Within MACE-MPA-0 (machine-learned potential), AuAlSe2 (space group P-3m1) is found to have an elastic tensor component C11 of 78.29 GPa, an elastic tensor component C12 of 70.66 GPa, an elastic tensor component C13 of 67.59 GPa, an elastic tensor component C33 of 115.5 GPa and an elastic tensor component C44 of -61.16 GPa.